Formula  Space group  Case  Theory  Remark  A_iso(⁵⁹Co) [MHz]  ⁵⁹Co anisotropic HFCC T (A∥ = a_iso + 2T) [MHz]
Si2N2O  Cmc21  Co on Si's site, charge +1, spin 3, about C1 symmetry, nucleus: Co with 1 O at 1.74 Å and 3 N at 1.80 to 1.91 Å, part of the defect and with the most spin  r2SCAN on HSE06 geometries  transition-metal guests' couplings missed their lab check; the orbital term is left out, and may be large; in a test radical the isotropic part was over 25% off the all-electron value  -88.5  8.53
diamond (C)  -  substitutional Co (CoC), charge -1, spin 1, about C3v symmetry, nucleus: Co with 4 C at 1.76 Å, part of the defect and with the most spin  HSE06  transition-metal guests' couplings missed their lab check; the orbital term is left out, and may be large  -46.0  -113